DFT results

rocksalt lead selenide (Fm3̄m), Bi on the Pb site, 1 out of 16 / LDA (remark: doubtful: it includes the strain energy of another functional's geometry) / substitution energy: 0.81 eV
tetragonal Cu4 Rb1 S3 (P4/mmm), Te on the S site (8-fold site), 1 out of 12 / PBE (remark: doubtful: it includes the strain energy of another functional's geometry) / substitution energy: 0.82 eV
Zr₂InC MAX phase, Cl on the C site, 1 out of 8 / SevenNet-l3i5 (machine-learned potential) / substitution energy: 0.20 eV
tetragonal Co1 Ni1 Si4 (P4/mmm), Cu on the Ni site, 1 out of 4 / PET-OMat-S (machine-learned potential) / substitution energy: 1.50 eV
orthorhombic Cd1 O4 Si1 Zn1 (I2₁2₁2₁), Al on the Si site, 1 out of 4 / PBE+D3 (remark: doubtful: it includes the strain energy of another functional's geometry) / substitution energy: 2.19 eV
cubic hafnium ditelluride (Fd3̄m), In on the Hf site, 1 out of 16 / r2SCAN (remark: doubtful) / substitution energy: 2.38 eV
hexagonal Hf1 Re1 S2 Se2 (P6̄m2), As on the S site, 1 out of 8 / LDA (remark: doubtful: it includes the strain energy of another functional's geometry) / substitution energy: 0.65 eV
anti-ThCr2Si2-type La₂BiO₂, Pb on the Bi site, 1 out of 5 / PBEsol / substitution energy: 0.75 eV
molybdenite (molybdenum disulfide) (P6₃/mmc), Br on the S site, +0.75% (0001) epitaxial strain, dopant fraction 1/16 / r²SCAN+D3(BJ)-ATM+SOC / substitution energy: 1.59 eV
trigonal Ga2 In1 N3 (P3m1), Ge on the In site (site 2 of 2), 1 out of 6 / optB88-vdW (remark: doubtful: it includes the strain energy of another functional's geometry) / substitution energy: -0.20 eV
Ta5NbN3 (Cm), P substituting for N (site 2 of 2), 1 in 9 / PBE / substitution energy: 3.29 eV
monoclinic ordered Ga₀.₂₅Al₀.₇₅P₀.₅As₀.₅ (Pm), Si on the Ga site, 1 out of 4 / MACE-MPA-0 (machine-learned potential) / substitution energy: 0.85 eV